| Crystal | Symmetry | Functional | Result |
|---|---|---|---|
| BaAu2GaSi | P4/nmm | r2SCAN | shear modulus 33.6 GPa; elastic modulus 88.3 GPa; negative ratio of transverse to axial strain 0.31; calculated density 9.53 g/cm3; B 79.3 GPa; Ranganathan–Ostoja-Starzewski anisotropy index 0.53 |
| Nb2V5Mo5 | C2/m | r2SCAN | stiffness matrix element C11 308 GPa; stiffness matrix element C12 146 GPa; stiffness matrix element C13 165 GPa; stiffness matrix element C22 293 GPa; stiffness matrix element C23 201 GPa; stiffness matrix element C33 283 GPa |